Computed values

| Formula | System | Functional | Remark | Initial-state ΔBE(O 1s) vs. the O mean in the defect-free film [eV] | Initial-state O 1s core-level binding energy shift relative to the same atom in the defect-free structure [eV] |
|---|---|---|---|---|---|
| amorphous InGaZnO$_{4}$ (a-InGaZnO$_{4}$) | O atom (neighbours Ga at 1.96 Å (which has 5 O), Ga at 2.07 Å (5 O), In at 2.21 Å (5 O), In at 2.22 Å (6 O); 3.74 Å from the defect) at interstitial H (charge -1; as H on metal; nearest metals Ga at 1.7 Å, Zn at 1.8 Å, Ga at 2.9 Å, Zn at 2.9 Å and Ga at 3.2 Å) | r²SCAN | not checked against measurements; a learned potential made the glass; usually not the lowest form at this charge; without the cell's charged background, about 0.2 eV higher per unit of positive charge; with the core hole its sign may differ | -0.13 | -0.28 |